First-principles data

Pb6ZnSnSe3Te5 (space group Amm2) was studied in GGA-PBEsol (remark: doubtful: the cell and its end members may not have kept one structure), where its energy of mixing from Pb6Sn2Se3Te5 and Pb6Zn2Se3Te5 in the Amm2 structure equals 0.418 meV/atom.